First-principles data

formula, symmetry, system, theory, remark, "equilibrium activation energy of diffusion by Al vacancies, from its most stable site (Cu-rich) [eV]", "equilibrium activation energy of diffusion by Al vacancies, from its most stable site (Al-rich) [eV]"
CuAl₂ intermetallic, "I4/mcm, no. 140", "solute Na atoms, rich conditions defined by equilibrium with the elemental solids or by vacancy formation energies falling to zero, other intermetallic or compound phases disregarded", optB86b-vdW on r2SCAN geometries, the same calculation in r2SCAN missed its lab check; this route is in doubt, 1.54, 1.78